Calculated properties

tetragonal Y-Co-Ni compound Y3Co2Ni (No. 123), (110) face, 9.4-Å-thick slab | r2SCAN meta-GGA | E_surf 1.41 J m⁻²
monoclinic AgFeO2 (silver iron oxide) (No. 15), (001) face, 5.0-Å-thick slab | DFT (PBEsol) | vacuum work function 4.57 eV
Bi2Ge3O9 (P63/m), W substituting for Bi, 1 in 4 | HSE06 hybrid DFT | computed maximum bandgap in the neighbourhood of the Fermi energy 2.054 eV | computed occupied-unoccupied gap 2.027 eV | net spin magnetisation per cell 3 Bohr magnetons
Y4Zn4AlPb (P4/m) | r2SCAN+SOC (remark: doubtful) | electronic density of states near the Fermi level (within about 0.4 eV) 0.593 states/eV per atom
rhombohedral Zn4SSeTe2 (No. 160), Hg atom occupying a Zn lattice site (next to 3 S and 1 Te), 1 of 16 replaced | r2SCAN meta-GGA | ΔE_sub 0.93 eV
tetragonal Co-Pt compound CoPt (No. 129) | HSE06 hybrid DFT (remark: doubtful: the run may have ended in a false, metastable or unconverged electronic or spin state) | net magnetization 1.27 μ_B/atom [experiment: CoPt (L1_0, P4/mmm): saturation moment per atom = 0.95 μB (sample only partially ordered, neutron diffraction)]
monoclinic Cd3PCl3 (No. 6), As atom occupying a P lattice site, 1 of 4 replaced | HSE06 hybrid DFT (remark: doubtful: it includes the strain energy of another functional's geometry) | ΔE_sub -0.01 eV
tetragonal ordered In0.75Ga0.25P (No. 115), neutral vacancy on the In sublattice (site 1 of 2), 32-atom supercell, referenced to the pure elements | r2SCAN+D3(BJ)-ATM | formation energy 4.77 eV
orthorhombic indium aluminum phosphide InAl5P6 (No. 21) | r2SCAN meta-GGA | unit-cell edge length a 5.541 angstrom | unit-cell parameter b 16.61 angstrom | lattice constant c 5.540 angstrom
orthorhombic strontium bismuth arsenide SrBiAs (No. 63), (001) face, 10.8-Å-thick slab | DFT (PBEsol) (remark: doubtful) | electronic density of states near the Fermi level (within about 0.2 eV) 0.589 states/eV per atom
TaNb4Mn5 (P4/mmm), (110) surface, 8.6 Å film | DFT (PBEsol) | vacuum work function 4.59 eV
hexagonal TiO (titanium(II) oxide) (No. 189), In atom occupying a Ti lattice site (6-fold site), 1 of 18 replaced | r2SCAN meta-GGA | unit-cell edge length a 4.996 angstrom | lattice constant c 2.925 angstrom | mean dopant-site bond length (CN = 6) 2.279 angstrom | relative change in volume per atom 2.754 %
tetragonal calcium magnesium fluoride CaMgF4 (No. 109) | DFT (PBEsol) | θD from elastic constants 425.2 K
TlBr2I (P63/mmc), S substituting for I, 1 in 8 | HSE06 hybrid DFT (remark: doubtful: it includes the strain energy of another functional's geometry) | ΔE_sub 2.25 eV
rhombohedral Co-Ag-Al compound Co2AgAl4 (No. 166) | MS0 | computed band gap Eg 0.00 eV
BaIn2Ga (Amm2), (010) surface, 5.0 Å film | HSEsol | electronic density of states near the Fermi level (within about 0.2 eV) 0.486 states/eV per atom
In3Ga5P2As6 (P1), neutral Cu interstitial, 32-atom cell, from the pure elements | r2SCAN meta-GGA (remark: doubtful) | formation energy 1.88 eV
L12 FePd3 (Pm-3m) | EAM (force field) | atomic volume 14.0 Å^3/atom
monoclinic ZnMoO4 (zinc molybdenum oxide) (No. 13), Si atom occupying a Zn lattice site, 1 of 4 replaced | DFT (PBEsol) (remark: doubtful: two programs disagree under PBEsol) | largest atomic spin magnetic moment 0.366 Bohr magnetons
tetragonal silver titanium telluride Ag4TiTe4 (No. 121), Sb atom occupying a Ti lattice site, 1 of 4 replaced | HSE06 hybrid DFT (remark: doubtful: it includes the strain energy of another functional's geometry) | ΔE_sub 3.65 eV
hexagonal SrRh6GeAs3 (No. 187), neutral interstitial Sr, periodic cell with 33 atoms | DFT (PBEsol) | electronic density of states near the Fermi level (within about 0.4 eV) 0.446 states/eV per atom
tetragonal Mo-Ni-Cu compound MoNi2Cu (No. 123) | DFT (PBEsol) | incompressibility 224 GPa
Ca4N2BrI (R-3m), (11-20) surface, 9.3 Å film | DFT (PBEsol) | ionisation energy 3.37 eV
monoclinic SrZrO3 (strontium zirconium trioxide) (No. 15) | r2SCAN meta-GGA | formation energy per atom -3.47 eV/atom [experiment: SrZrO3 (Pnma): formation enthalpy = -1778.2 kJ/mol (298 K)]
half-Heusler LuPtSb, Co atom occupying a Pt lattice site, 1 of 8 replaced | r2SCAN meta-GGA | computed maximum bandgap in the neighbourhood of the Fermi energy 0.325 eV | computed occupied-unoccupied gap 0.000 eV
Pb4SSe2Te (R3m), (11-20) surface, 8.7 Å film | DFT (PBEsol) | E_surf 0.34 J m⁻²
Ta5VMo4 (P4/mmm) | DFT (PBEsol) | formation energy per atom -0.15 eV/atom
W3S7O2 (Cmmm) | r2SCAN meta-GGA | formation energy per atom -0.35 eV/atom
rhombohedral nickel indium tantalum oxide Ni2InTaO6 (No. 146), S atom occupying an O lattice site (site 1 of 2), 1 of 24 replaced | HSE06 hybrid DFT | computed maximum bandgap in the neighbourhood of the Fermi energy 3.745 eV | computed occupied-unoccupied gap 3.745 eV | net spin magnetisation per cell 0.000 Bohr magnetons | largest atomic spin magnetic moment 1.734 Bohr magnetons
hexagonal Y-Pt-Ga-Sn compound Y3PtGa3Sn2 (No. 189), (10-10) face, 12.5-Å-thick slab | HSE06 hybrid DFT | vacuum work function 3.49 eV
AlB2-type yttrium disilicide, Li atom occupying a Si lattice site, 2.78% Li doping | r2SCAN meta-GGA | electronic density of states near the Fermi level (within about 0.4 eV) 0.511 states/eV per atom
Pb3SnSSe3 (Cm), (010) surface, 8.5 Å film | HSE12+SOC | electron affinity χ 3.54 eV